First-principles data

Within PBEsol, PdIn2 in P4/mmm (remark: without LO-TO splitting) is found to have a highest Γ-point phonon frequency of 176 cm⁻¹.